First-principles data

WNi6Ga [P4/mmm], (101) surface, ending in half a plane of NiGa over 2 Ni; r2SCAN; tensile surface stress averaged over directions 2.8 N/m
trigonal Fe-Co-Al compound FeCoAl [P3m1, no. 156], (11-20)-oriented surface, top layer FeCoAl, then FeCoAl; r2SCAN; tensile surface stress averaged over directions 1.8 N/m
orthorhombic barium oxide (Ba3O) [Cmme, no. 67], (021)-oriented surface, top layer Ba, then Ba and Ba; r²SCAN+rVV10; tensile surface stress averaged over directions 0.3 N/m
rock-salt strontium monosulfide, (210)-oriented surface, top layer SrS, then SrS; r²SCAN+rVV10; tensile surface stress averaged over directions 0.5 N/m
monoclinic Ca-Pd-In compound Ca2Pd2In [C2/c, no. 15], (001)-oriented surface, top layer a half layer of In, then Ca; r2SCAN; tensile surface stress averaged over directions 1.1 N/m
matlockite-type barium chlorofluoride, (001)-oriented surface, top layer Cl, then Ba; r2SCAN; tensile surface stress averaged over directions 0.7 N/m
anti-ThCr2Si2-type Gd2BiO2, (001)-oriented surface, top layer a half layer of Bi, then Gd; r2SCAN; tensile surface stress averaged over directions -0.3 N/m
Ca3AlO [Pm-3m], (110) surface, ending in half a plane of Ca over CaAlO; r2SCAN; tensile surface stress averaged over directions 0.5 N/m
Cu(NH3)2Br [C2/c], (010) surface, ending in 2 H over H2Br; r²SCAN+rVV10; tensile surface stress averaged over directions 0.2 N/m
rhombohedral titanium chromium carbide (Ti4CrC5) [R-3m, no. 166], (10-11)-oriented surface, top layer a half layer of Ti, then a half layer of C, Ti, C, a half layer of Ti and C; r2SCAN; tensile surface stress averaged over directions -2.7 N/m
tetragonal BaLaCuO2(BO3) [P4bm, no. 100], (100)-oriented surface, top layer a half layer of O, then O; r2SCAN; tensile surface stress averaged over directions 0.5 N/m
orthorhombic cesium thulium cadmium telluride (CsTmCdTe3) [Cmcm, no. 63], (011)-oriented surface, top layer Cd, then Te; r²SCAN+rVV10 (remark: 4f levels left out); tensile surface stress averaged over directions 0.1 N/m
wurtzite indium monophosphide [P63mc, no. 186], (21-30)-oriented surface, top layer InP, then InP; r²SCAN+rVV10; tensile surface stress averaged over directions 0.3 N/m
Zr4NbGa3 [I4/mcm], (100) surface, ending in Zr over Ga; r2SCAN; tensile surface stress averaged over directions 1.8 N/m
hexagonal lanthanum rhodium silicide (La2RhSi3) [P6/mmm, no. 191], (20-21)-oriented surface, top layer RhSi3, then 4 La; r2SCAN; tensile surface stress averaged over directions 1.0 N/m
monoclinic scandium rhodium carbide (Sc3RhC4) [C2/m, no. 12], (110)-oriented surface, top layer C, then Sc, C and Sc; r2SCAN; tensile surface stress averaged over directions 1.1 N/m
rhombohedral rubidium ytterbium sulfide (RbYbS2) [R-3m, no. 166], (0001)-oriented surface, top layer a half layer of Rb, then S; r²SCAN+rVV10; tensile surface stress averaged over directions 0.1 N/m
orthorhombic Sc6AsS4 [Cmcm, no. 63], (130)-oriented surface, top layer a half layer of ScAs, then Sc; r2SCAN; tensile surface stress averaged over directions 1.6 N/m
orthorhombic La-Al compound LaAl [Cmcm, no. 63], (100)-oriented surface, top layer La, then 2 Al; r2SCAN; tensile surface stress averaged over directions 1.6 N/m
triclinic nickel platinum silicide (Ni7PtSi8) [P-1, no. 2], (-111)-oriented surface, top layer 2 Si, then 2 Ni and Ni2Si2; r2SCAN; tensile surface stress averaged over directions 1.9 N/m
triclinic silver bismuth fluoride (Ag6BiF12) [P-1, no. 2], (010)-oriented surface, top layer a half layer of F, then Ag, a half layer of F and Ag; r2SCAN; tensile surface stress averaged over directions 0.2 N/m
tetragonal magnesium platinum arsenide (MgPt5As) [P4/mmm, no. 123], (100)-oriented surface, top layer a half layer of MgPt2, then Pt3As; r2SCAN; tensile surface stress averaged over directions 1.7 N/m
TlSe-type In0.5Ga0.5Te [I4/mcm, no. 140], (110)-oriented surface, top layer a half layer of In, then Te; r²SCAN+rVV10; tensile surface stress averaged over directions 0.2 N/m
monoclinic potassium heptafluoroprotactinate(V) (K2PaF7) [C2/c, no. 15], (10-1)-oriented surface, top layer F, then K; r2SCAN; tensile surface stress averaged over directions 0.0 N/m